* ordered Sn₁.₅Ge₀.₅C (I-4m2), +1.5% uniaxial strain along [110]: PBE calculated band gap 0.0 eV
* Hf₂ZrS₆ (P-3m1), +1.5% uniaxial strain along [1-100]: HSE06@PBE calculated band gap 1.7 eV